Computed values

formula & symmetry & system & functional & remark & result \\
\hline
Ni$_{3}$Co$_{2}$As$_{2}$ & No. 72 & - & DFT (LDA) & - & DOS within ~0.4 eV of E$_{F}$ 0.892 states/eV per atom \\
Ba2Zn2O2SeTe & P3m1 & (11-20) surface, 10.5 Å film & HISS+SOC & - & computed minimum direct band gap 2.999 eV \\
Au$_{3}$NiCoFe & No. 6 & - & DFT-HSE06 & doubtful: it includes the strain energy of another functional's geometry & FeCoNi$_{4}$–FeCoAu$_{4}$ mixing energy (Amm2 endmembers as reference) 6.971 meV/atom \\
Nb5WC2N4 & Imm2 & neutral N vacancy (next to 6 Nb), 24-atom cell, from the pure elements & DFT-HSE06 & doubtful: it includes the strain energy of another functional's geometry & energy of formation 3.84 eV \\
AlPt$_{8}$ & No. 139 & (100) slab, d$_{slab}$ = 4.1 Å & HSEsol & - & electron work function 5.26 eV \\
MnAuZn2 & I-4m2 & (100) surface, 8.0 Å film & HSE12s & - & computed bandgap 0.00 eV \\
Ni2CuAl4 & R-3m & (10-11) surface, 10.4 Å film & DFT-PBEsol & - & DOS within ~0.2 eV of E$_{F}$ 0.467 states/eV per atom \\
Sc$_{3}$Mg$_{5}$ & No. 65 & $\mathrm{Nb_{Sc}}$ (14-fold site), 1-in-12 replacement & r²SCAN+rVV10 & - & DOS within ~0.4 eV of E$_{F}$ 0.772 states/eV per atom \\
AlGaS$_{3}$ & No. 36 & $\mathrm{V_{S}}^{0}$ (next to 3 Al and 1 Ga), 30-atom simulation cell & DD-RSH-CAM & - & computed widest DOS gap near the Fermi level E$_{F}$ 3.398 eV; computed highest occupied to lowest unoccupied eigenvalue gap 3.398 eV \\
WO$_{2}$Cl$_{2}$ & No. 9 & 2D sheet, 3-layer & DFT (LDA) & - & ionization energy 8.11 eV \\
Ra$_{2}$TeF$_{2}$ & No. 139 & - & DFT-r2SCAN & - & computed bandgap 2.92 eV \\
VNbI$_{6}$ & No. 162 & neutral vanadium-on-I antisite, pure-element reservoirs, 24-atom supercell & r²SCAN+D3(BJ) & doubtful & energy of formation 3.58 eV \\